DFT results

## Ag2 Br2 Cl1 Cu1 (space group Cmc2_1)
r2SCAN+rVV10 results
electron DOS mass mde: 0.34 m₀
conduction-band effective DOS at 300 K: 4.9e+18 per cm³
splitting between the lowest and second-lowest conduction bands: 1.85 eV
mh*: 4.0 m₀
m*_DOS,h: 6.8 m₀
effective density of states for holes at T = 300 K: 4.4e+20 per cm³

## BaMgSe2 (space group Cmcm)
r2SCAN+rVV10 results
electron DOS mass mde: 0.48 m₀
conduction-band effective DOS at 300 K: 8.3e+18 per cm³
splitting between the lowest and second-lowest conduction bands: 0.88 eV
mh*: 0.76 m₀
m*_DOS,h: 1.4 m₀
effective density of states for holes at T = 300 K: 3.9e+19 per cm³

## F1 Fe1 Mo1 O4 (space group C2/c)
r2SCAN+U results
electron DOS mass mde: 6.5 m₀
conduction-band effective DOS at 300 K: 4.2e+20 per cm³
E(next same-spin CB) − E(lowest CB): 0.00 eV
mh*: 5.2 m₀
m*_DOS,h: 8.2 m₀
effective density of states for holes at T = 300 K: 5.9e+20 per cm³

## Ag2WO4 (space group Pnnm)
r2SCAN meta-GGA results
electron DOS mass mde: 3.2 m₀
conduction-band effective DOS at 300 K: 1.5e+20 per cm³
splitting between the lowest and second-lowest conduction bands: 0.00 eV
mh*: 8.4 m₀
m*_DOS,h: 7.3 m₀
effective density of states for holes at T = 300 K: 5e+20 per cm³

## Co5 O15 Sr6 (space group C2)
r2SCAN+U results
electron DOS mass mde: 9.3 m₀
conduction-band effective DOS at 300 K: 7.1e+20 per cm³
E(next same-spin CB) − E(lowest CB): 0.02 eV
spin splitting between the conduction band edges: 0.38 eV
mh*: 28 m₀
m*_DOS,h: 15 m₀

## HgNp(PO4)2 (space group C2/m)
r2SCAN meta-GGA results
electron DOS mass mde: 13 m₀
conduction-band effective DOS at 300 K: 1.1e+21 per cm³
E(next same-spin CB) − E(lowest CB): 0.00 eV
m*_DOS,h: 23 m₀
effective density of states for holes at T = 300 K: 2.8e+21 per cm³
spacing between the uppermost valence band and the next one of like spin: 0.02 eV

## Br6 Cs1 Pa1 Tl1 (space group P-31c)
r2SCAN+rVV10 results
electron DOS mass mde: 11 m₀
conduction-band effective DOS at 300 K: 9.8e+20 per cm³
E(next same-spin CB) − E(lowest CB): 0.00 eV
spin splitting between the conduction band edges: 0.36 eV
m*_DOS,h: 20 m₀
effective density of states for holes at T = 300 K: 2.2e+21 per cm³

## Ra2La4CuPtO10 (space group Cmmm)
r2SCAN meta-GGA results
electron DOS mass mde: 16 m₀
conduction-band effective DOS at 300 K: 1.6e+21 per cm³
E(next same-spin CB) − E(lowest CB): 1.27 eV
spin splitting between the conduction band edges: 1.22 eV
mh*: 3.5 m₀
m*_DOS,h: 5.9 m₀

## Cd1 F8 In2 (space group C2/m)
r2SCAN meta-GGA results
electron DOS mass mde: 0.46 m₀
conduction-band effective DOS at 300 K: 7.7e+18 per cm³
splitting between the lowest and second-lowest conduction bands: 4.00 eV
mh*: 6.0 m₀
m*_DOS,h: 8.8 m₀
effective density of states for holes at T = 300 K: 6.5e+20 per cm³

## O1 Sb3 Sr5 (space group I4/mcm)
r2SCAN+rVV10 results
electron DOS mass mde: 4.5 m₀
conduction-band effective DOS at 300 K: 2.4e+20 per cm³
E(next same-spin CB) − E(lowest CB): 0.00 eV
mh*: 0.64 m₀
m*_DOS,h: 1.3 m₀
effective density of states for holes at T = 300 K: 3.8e+19 per cm³

## Cs2 F6 Ir1 Na1 (space group R-3m)
r2SCAN meta-GGA results
electron DOS mass mde: 15 m₀
conduction-band effective DOS at 300 K: 1.5e+21 per cm³
splitting between the lowest and second-lowest conduction bands: 0.00 eV
mh*: 37 m₀
m*_DOS,h: 36 m₀
effective density of states for holes at T = 300 K: 5.4e+21 per cm³

## Co1 O8 P2 Sr1 (space group P-1)
r2SCAN+U results
electron DOS mass mde: 6.9 m₀
conduction-band effective DOS at 300 K: 4.6e+20 per cm³
E(next same-spin CB) − E(lowest CB): 0.60 eV
mh*: 8.0 m₀
m*_DOS,h: 6.5 m₀
effective density of states for holes at T = 300 K: 4.1e+20 per cm³

## Br2 Ca3 O4 Si1 (space group P-1)
r2SCAN meta-GGA results
electron DOS mass mde: 0.41 m₀
conduction-band effective DOS at 300 K: 6.6e+18 per cm³
splitting between the lowest and second-lowest conduction bands: 0.48 eV
mh*: 3.3 m₀
m*_DOS,h: 6.6 m₀
effective density of states for holes at T = 300 K: 4.2e+20 per cm³

## Cl6 K1 Li2 Ti1 (space group P-1)
r2SCAN+U+rVV10 results
electron DOS mass mde: 5.3 m₀
conduction-band effective DOS at 300 K: 3.1e+20 per cm³
E(next same-spin CB) − E(lowest CB): 0.05 eV
spin splitting between the conduction band edges: 0.64 eV
mh*: 10 m₀
m*_DOS,h: 5.9 m₀

## Al2 Cu1 La3 O9 (space group P-3m1)
r2SCAN meta-GGA results
electron DOS mass mde: 2.1 m₀
conduction-band effective DOS at 300 K: 7.5e+19 per cm³
E(next same-spin CB) − E(lowest CB): 0.23 eV
mh*: 1.7 m₀
m*_DOS,h: 3.5 m₀
effective density of states for holes at T = 300 K: 1.6e+20 per cm³

## Cd1 F6 Pd1 Rb1 (space group Imma)
r2SCAN meta-GGA results
electron DOS mass mde: 4.0 m₀
conduction-band effective DOS at 300 K: 2e+20 per cm³
E(next same-spin CB) − E(lowest CB): 0.07 eV
mh*: 4.0 m₀
m*_DOS,h: 4.3 m₀
effective density of states for holes at T = 300 K: 2.2e+20 per cm³

## Al1 Gd3 Ni1 S7 (space group P6_3)
r2SCAN meta-GGA results
electron DOS mass mde: 5.6 m₀
conduction-band effective DOS at 300 K: 3.3e+20 per cm³
E(next same-spin CB) − E(lowest CB): 0.00 eV
mh*: 3.8 m₀
m*_DOS,h: 4.1 m₀
effective density of states for holes at T = 300 K: 2.1e+20 per cm³

## C16H28Cl6MnN4 (space group P-1)
r2SCAN+rVV10 results
electron DOS mass mde: 4.4 m₀
conduction-band effective DOS at 300 K: 2.3e+20 per cm³
E(next same-spin CB) − E(lowest CB): 0.04 eV
spin splitting between the conduction band edges: 0.00 eV
mh*: 36 m₀
m*_DOS,h: 7.7 m₀

## CoInGaO4 (space group Imma)
r2SCAN+U results
electron DOS mass mde: 0.26 m₀
conduction-band effective DOS at 300 K: 3.3e+18 per cm³
E(next same-spin CB) − E(lowest CB): 1.39 eV
mh*: 2.3 m₀
m*_DOS,h: 5.2 m₀
effective density of states for holes at T = 300 K: 2.9e+20 per cm³

## Cr1 O4 W1 (space group Pc)
r2SCAN+U results
electron DOS mass mde: 3.2 m₀
conduction-band effective DOS at 300 K: 1.5e+20 per cm³
E(next same-spin CB) − E(lowest CB): 0.00 eV
spin splitting between the conduction band edges: 0.71 eV
mh*: 2.1 m₀
m*_DOS,h: 1.4 m₀

## Cs1 F6 Hf1 Rb1 (space group P-31c)
r2SCAN meta-GGA results
electron DOS mass mde: 0.58 m₀
conduction-band effective DOS at 300 K: 1.1e+19 per cm³
splitting between the lowest and second-lowest conduction bands: 1.04 eV
mh*: 22 m₀
m*_DOS,h: 23 m₀
effective density of states for holes at T = 300 K: 2.7e+21 per cm³

## F2 O2 P1 Tl1 (space group Cmcm)
r2SCAN+rVV10 results
electron DOS mass mde: 1.0 m₀
conduction-band effective DOS at 300 K: 2.5e+19 per cm³
splitting between the lowest and second-lowest conduction bands: 1.29 eV
mh*: 2.3 m₀
m*_DOS,h: 8.6 m₀
effective density of states for holes at T = 300 K: 6.3e+20 per cm³

## Cl6 K1 Na2 Pu1 (space group R3)
r2SCAN+rVV10 results
electron DOS mass mde: 24 m₀
conduction-band effective DOS at 300 K: 2.9e+21 per cm³
E(next same-spin CB) − E(lowest CB): 0.02 eV
spin splitting between the conduction band edges: 1.65 eV
m*_DOS,h: 26 m₀
effective density of states for holes at T = 300 K: 3.3e+21 per cm³

## Cu1 Na5 O2 Se1 (space group P4/mmm)
r2SCAN meta-GGA results
electron DOS mass mde: 0.58 m₀
conduction-band effective DOS at 300 K: 1.1e+19 per cm³
splitting between the lowest and second-lowest conduction bands: 2.12 eV
mh*: 4.9 m₀
m*_DOS,h: 7.5 m₀
effective density of states for holes at T = 300 K: 5.1e+20 per cm³